* hafnium(III) nitride (Fm3̄m, No. 225), nitrogen monovacancy at a (111) CTB (coherent twin boundary) centered on a cation layer: DFT (r2SCAN) (remark: not checked against measurements; the reference site may not be converged) E_seg at the site nearest the fault plane, negative for binding 0.107 eV
* CHCHCCO on Rh(100): optB88-vdW//rev-vdW-DF2 (remark: the same calculation in rev-vdW-DF2 missed its lab check) ΔE_form with CH₄, H₂O and H₂ gases as the energy reference 4.17 eV
* Ru substituting for Cu at the (211) twin boundary in θ-CuAl2, 1.36 solute atoms per nm²: LAK + Landauer transport (remark: the same calculation in r2SCAN missed its lab check on pure metals' clean boundaries; may include another fault beside the boundary; may not be converged) solute-induced increase in specific grain boundary resistance 0.091 fΩ m², AR 1.04 fΩ m², mean probability of electron backscattering at the interface 49.2 %, Landauer G/A 0.4739 ×10¹⁵ S/m²
* Al₂O₃ layer on the (0001) surface of GaN, Al atom (bonded to 4 O at 1.75 to 1.89 Å; 2.4 Å from the defect's centre; 2.2 Å into the amorphous Al2O3 from the interface at the Ga face (0001) of GaN) at an O vacancy with added H (charge +1; 0.7 Å into the amorphous Al2O3 from the interface at the Ga face (0001) of GaN) in a stack: HSE06 ΔSCF (remark: atoms' shifts narrowly missed their lab check; one small model of the interface; the glass has partly ordered; the frozen core made Al's shifts 12% off in test molecules) Al 2p chemical shift relative to the same atom in the absence of the defect 1.01 eV
* 4H-carborundum, silicon-site vacancy paired with a fluorine interstitial, at the k site of Si, total magnetic moment 2 μ_B for q = -1 and 1 μ_B for q = -2: HISS (remark: the spin is unsure) generalized coordinate change ΔQ, charge states -1/-2 1.23 amu^½ Å, largest atomic displacement between the -1 and -2 charge states 0.21 Å
* the gas-phase abstraction WF6 + GeH3 → WF5 + GeH3F: transition-state theory with Eckart tunneling on ωB97M-V//ωB97X-D3(BJ) (remark: not checked against measurements; strong spin-orbit coupling is left out) log₁₀[k∞(100 °C)/(cm³ molec⁻¹ s⁻¹)] -14.0, log₁₀[k∞(200 °C)/(cm³ molec⁻¹ s⁻¹)] -13.5, log₁₀[k∞(300 °C)/(cm³ molec⁻¹ s⁻¹)] -13.2, log₁₀[k∞(400 °C)/(cm³ molec⁻¹ s⁻¹)] -13.0
* amorphous indium gallium oxide with an atomic In:Ga ratio of 2:1, In atom (neighbours O at 2.16, 2.19, 2.24, 2.24 and 2.29 Å; H at 1.89 Å; nearest metal In at 3.29 Å; 1.89 Å from the defect) at an O vacancy holding one H (charge +1; as H on metal; the missing O was bonded to 4 In; nearest metals In at 2.0 Å, In at 2.2 Å, In at 2.3 Å, In at 2.6 Å and In at 3.6 Å): DFT (r2SCAN) (remark: not checked against measurements; a learned potential made the glass; without the cell's charged background, about 0.2 eV higher per unit of positive charge; with the core hole its sign may differ) initial-state In 1s binding energy relative to the average for indium in the defect-free film 0.33 eV, initial-state In 1s core-level binding energy shift relative to the same atom in the defect-free structure 0.26 eV
* amorphous In-Ga-Zn oxide (In:Ga:Zn = 2:2:1), In atom (bonded to 5 O; 2.62 Å from the defect) at interstitial H (charge -1; as a hydroxyl; nearest metals In at 2.6 Å, Ga at 2.7 Å, In at 2.8 Å, Ga at 2.8 Å and In at 2.8 Å): DFT (r2SCAN) (remark: not checked against measurements; a learned potential made the glass; metals trap two of the electrons, and in HSE06 such forms are almost never as stable as charge +1; includes a lasting rearrangement of the glass; without the cell's charged background, about 0.2 eV higher per unit of positive charge; with the core hole its sign may differ) initial-state In 1s binding energy relative to the average for indium in the defect-free film -0.48 eV, initial-state In 1s core-level binding energy shift relative to the same atom in the defect-free structure -0.07 eV
* the reaction Si3H8* → SiH3SiHSiH3* + H* on Si-terminated Mo3Si(110) precovered with 7.4 Br per nm², 1.35 nm² cell: harmonic transition-state theory on RPBE//rev-vdW-DF2 (remark: the saddle has no imaginary mode on a rigid slab) log10(sr) at 300 °C, with sr the reactive sticking coefficient without blocking by the layer -28.7
* gas-phase addition of NH₃ onto W((CH₃)₃CN)2(N(CH₃)₂)2, yielding the adduct W((CH₃)₃CNH)((CH₃)₃CN)(N(CH₃)₂)2(NH₂): PW6B95-D3(BJ)//ωB97X-D3(BJ) (remark: not checked against measurements) Δ‡H at 298 K (singlet PES, referenced to separated reactants) 83.1 kJ mol⁻¹
* monoclinic hafnium(IV) oxide, substitutional strontium impurity at the hafnium site paired with a hydrogen interstitial, charge 0, spin 1/2, about C1 symmetry, nucleus: Hf with 7 O at 2.03 to 2.28 Å, 3.91 Å from the atom with the most spin: PBEsol on HSE06 geometries (remark: this charge is never the stable one) N↑ − N↓ in the atom's Voronoi cell 0.008 electrons
* H2O adsorbed on Ir(211) precovered with 1.6 acac per nm², 1.82 nm² cell, acac: acetylacetonate: r2SCAN+rVV10//rev-vdW-DF2 (remark: the same calculation in rev-vdW-DF2 missed its lab check on clean surfaces; the layer rearranges into a lower form than its reference; the search may have missed a lower arrangement of the layer; the clean surface's cell may differ in width) shift in adsorption energy vs. the clean surface (positive if weaker) -0.10 eV
* protonolysis reaction GeCl₂(OCH₃)₂(g) + CH₃OH(g) → GeCl(OCH₃)₃(g) + HCl(g): PBE0-D3(BJ)//ωB97X-D3(BJ) 298 K reaction enthalpy 29.3 kJ mol⁻¹
* first transition state in the aqueous oxidation of the Si-Si bond of Si(OH)3-Si(GeH3)3 (a cluster model of SiGe) by H2O2, 3 further explicit waters, etchant at 1 mol/L, multistep oxidation; at this point: Si-O forms and H transfer: ωB97M-V/SMD//B3LYP-D4 Wiberg bond order (WBO) of the silicon–silicon bond to the leaving group 0.83, IAO-derived charge of the silicon center 1.55 e, leaving Si atom charge (IAO) -0.14 e, WBI(Si–O, forming) 0.35
* rhombohedral lanthanum aluminium oxide (R3̄c, No. 167), substitutional calcium impurity at the lanthanum site paired with a substitutional fluorine impurity at the oxygen site, most stable geometry for each charge state: hybrid DFT (HSE06) (remark: rough, as the host's stress is far from linear; depends on the cell's size; it may have changed its form; not checked against measurements) formation enthalpy change of the defect in charge state 0 with uniaxial loading along [100] to +1% strain, preferred orientation 113 meV
* Si-Si bond oxidation in an aqueous medium with ClO⁻ as the oxidant (silicon represented by a SiF₃-SiH₃ cluster), 3 further explicit waters, etchant at 1 mol/L, a second alternative to the lowest path found, multistep oxidation: ωB97M-V/SMD//B3LYP-D4 (remark: this method missed its lab check; rough, as a constrained structure stands in for a saddle; only the oxidant's O transfer was searched, and its Cl transfer may be much faster) ΔG‡ at 25 °C (maximum rise in G from the reactants or any prior minimum) 64.2 kJ mol⁻¹
* reaction TaCp(CO)3* → TaCp(CO)2* + CO* on N-terminated ε-TaN(10-11): r2SCAN+rVV10//rev-vdW-DF2 (remark: this method puts whole depositions too far uphill; a pose with a barely broken bond is lower) reaction energy relative to isolated adsorbed species, without coadsorbate interactions -0.30 eV
* cubic ceric oxide, cobalt interstitial, growth conditions chosen to minimise the dopant's formation energy, Co chemical potential 0 eV referenced to the element: r2SCAN with HSE06 band edges (remark: a lower state may be missing; not checked against measurements) defect formation energy at the valence band maximum (q = +4) -4.74 eV, defect formation energy at the valence band maximum (q = +3) -3.91 eV, defect formation energy at the valence band maximum (q = +2) -3.16 eV, defect formation energy at the valence band maximum (q = +1) -0.47 eV, defect formation energy with EF halfway between the VBM and CBM 0.47 eV
* unsupported 5-cation-layer Hf₀.₅Zr₀.₅O₂ (111) slab cleaved from the monoclinic P21/c phase, layer-by-layer Hf/Zr alternation, 4 O per surface exchanged for F (2 F per O) in a 49 Å² cell: r2SCAN+rVV10 (remark: not checked against measurements) mean nearest-neighbor cation–anion distance in cation layer 1 from the surface (two-face average) 2.091 Å, mean nearest-neighbor cation–anion distance in cation layer 2 from the surface (two-face average) 2.135 Å, mean nearest-neighbor cation–anion distance in cation layer 3 from the surface (two-face average) 2.133 Å
* wurtzite aluminium nitride, substitutional titanium impurity at the aluminum site paired with a substitutional zinc impurity at the aluminum site, most stable geometry for each charge state: DD-r2SCAN (remark: not checked against measurements) relaxation volume ΔV_rel of the +1 charge state, Fermi energy at the valence band edge 6.9 Å3, relaxation volume ΔV_rel of the +1 charge state, Fermi energy at the conduction band edge 13.9 Å3, ∂E^f/∂ε_biax, (001) plane, tensile ε > 0, q = +1, EF = VBM -120 meV/%, strain derivative of the defect formation energy for uniaxial stress along [100] (tensile strain positive), charge state +1, EF at the VBM, minimum over defect orientations -45 meV/%, formation energy change per unit tensile strain under [100] uniaxial stress, highest value over orientations, q = +1, EF at the valence band maximum -42 meV/%
* amorphous Al2O3 with 7.2 OH per nm², surface Al atom (bonded to 5 O, and to O of the adsorbate; 1.9 Å below the adsorbate-free surface's top heavy atom) beside intact adsorbed SiPh(OMe)3, coverage 0.45 per nm²: r2SCAN on r2SCAN+rVV10 geometries (remark: one small patch, and a learned potential made the glass; the surface is metastable, as it has a lower form) ground-state Bader charge of Al 2.53 e, q_Bader(Al) with the core hole (hole charge included) 2.97 e
* shorted metal-ferroelectric-metal structure of Pca2_1 Hf₀.₅Zr₀.₅O₂(001) with Ti-terminated TiN(111) as top and bottom electrodes, 8 cation planes thick, ordered alloy, rock-salt TiN strained to fit the film, abrupt single-domain model, polarization counted from cubic fluorite, polarized from bottom to top, with one added O atom between cation planes 2 and 3 from the bottom, one per 79 Å², neutral cell, planes counted from the interface that the polarization points away from: r2SCAN+rVV10 (remark: not checked against measurements; the film became distorted at an interface) local band energy relative to EF in cation plane 1, with the defect minus without 0.31 eV, local band energy relative to EF in cation plane 2, with the defect minus without 0.49 eV, local band energy relative to EF in cation plane 3, with the defect minus without 0.52 eV, local band energy relative to EF in cation plane 4, with the defect minus without 0.53 eV, local band energy relative to EF in cation plane 5, with the defect minus without 0.41 eV, local band energy relative to EF in cation plane 6, with the defect minus without 0.25 eV
* the reaction Al(iPr-amd)* → Al* + iPr-amd* on Al/Cu-terminated η2-CuAl(001) (axes b < c < a), iPr-amd: N,N'-diisopropylacetamidinate: harmonic transition-state theory on optB88-vdW//rev-vdW-DF2 (remark: the same calculation in rev-vdW-DF2 missed its lab check on barriers) log10 k_fwd (s⁻¹) at 200 °C 6.2, log10 k_fwd (s⁻¹) at 300 °C 7.3, log10 k_fwd (s⁻¹) at 400 °C 8.1, log10 of the reverse rate constant in s⁻¹ at 300 °C, per site at unit coverages 3.2
* solid Fe2(CO)6(Se2), molecular crystal, space group P-1, 2 formula units per primitive cell: r2SCAN+rVV10//rev-vdW-DF2 (remark: the same calculation in rev-vdW-DF2 missed its lab check on differences between like compounds) E_sub (no ZPE or thermal corrections) 101.7 kJ mol⁻¹, latent heat of sublimation at 298 K 97.0 kJ mol⁻¹